We ran r2SCAN+rVV10 on a surface Zn atom (bonded to 4 O; 1.2 Å below the adsorbate-free surface's top heavy atom) beside intact adsorbed pyridine on hydroxylated wurtzite ZnO(0001), with 5.6 bridging OH per nm² (coverage 0.92 per nm²) (remark: the slab has an unscreened polarization field; a bond of the surface opens) and found that its shortest bond length Zn-O is 1.99 Å and its longest bond length Zn-O is 2.02 Å.